First-principles data

Task: estimate the ωB97M-V/SMD//B3LYP-D4 result for the first transition state in the aqueous cleavage of the Zn-O bond of Zn(OH)(H2O)2-OSn(OH)3 (a cluster model of an oxide of In, Ga, Zn or Sn, such as IGZO or ITO) by H2O2 (keeping its O-O bond) (3 further explicit waters, etchant at 1 mol/L, a path on which the metal first binds the new group; at this point: Zn-O forms).
Answer: Zn-O Wiberg bond order (bond to the leaving group) 0.15, IAO partial charge of the central Zn 1.56 e, IAO charge on the leaving O -0.98 e and Wiberg bond index of the forming Zn–O bond 0.04